Calculated properties

rev-vdW-DF2//r2SCAN+rVV10 predicts that tricarbonyl(trimethylenemethane)ruthenium adsorbed on a full inhibitor layer of 1,2,4-triazole (bound by triazole → C2H3N3*; 3.8 per nm²), less one molecule per cell, on bare Ru(0001) (1.57 nm² cell) (remark: not checked against measurements; it binds more strongly between the inhibitors) has a molecular adsorption energy (negative if bound) of -0.66 eV. optB88-vdW//r2SCAN+rVV10 gives trimethoxy(phenyl)silane adsorbed on OH-terminated amorphous SiO2 (4.1 OH nm⁻²) (1.45 nm² periodic slab model) (remark: not checked against measurements; one patch of a glass that a learned potential made; the slab has a lower form) a molecular adsorption energy (negative if bound) of -1.76 eV. HSE06-D3(BJ)//r2SCAN+rVV10 predicts that (cyclopentadienyl)tris(dimethylamido)hafnium adsorbed on a full inhibitor layer of methanethiol (bound by MeSH + OH* → CH3S* + H2O; 3.3 per nm²) on OH-terminated amorphous HfO2 (6.7 OH nm⁻²) (1.19 nm² periodic slab model) (remark: not checked against measurements; one patch of a glass that a learned potential made) has a molecular adsorption energy (negative if bound) of -1.22 eV. ωB97M-V//r2SCAN+rVV10 predicts that bis(2,4-dimethylpentadienyl)ruthenium adsorbed on a full inhibitor layer of acetic acid (bound by AcOH + NH2* → C2H3O2* + NH3; 4.3 per nm²) on amorphous Si3N4, surface groups: 4.3 NH2/nm² + 4.3 NH/nm² (1.16 nm² periodic slab model) (remark: not checked against measurements; one patch of a glass that a learned potential made; the slab has a lower form) has a molecular adsorption energy (negative if bound) of -0.95 eV.